Computed values

tetragonal Ag₂Cu₅ [No. 139] by HSE06 hybrid DFT (remark: doubtful: it includes the strain energy of another functional's geometry) => energy of formation 0.05 eV per atom
tetragonal NdAuSb₂ [No. 129] by BEEF-vdW (remark: doubtful: it includes the strain energy of another functional's geometry) => energy of formation -0.65 eV per atom
cubic RuCoGa₂ [No. 225] by HSE06 hybrid DFT (remark: doubtful: it includes the strain energy of another functional's geometry) => energy of formation -0.31 eV per atom
orthorhombic BaCu₂InSe₂S₂ [No. 42] by r2SCAN meta-GGA => energy of formation -0.89 eV per atom
cubic LuCu₆O₈ [No. 225] by r2SCAN meta-GGA => energy of formation -1.23 eV per atom
NaGaSe2 [I-42d] by MACE-MPA-0 (machine-learned potential) => energy of formation -0.87 eV per atom
tetragonal Y₂Pd₂Ga [No. 127] by DFT (PBEsol) => energy of formation -0.83 eV per atom
triclinic Y₄SeS₇ [No. 1] by SevenNet-0+D3(BJ) (machine-learned potential) => energy of formation -1.84 eV per atom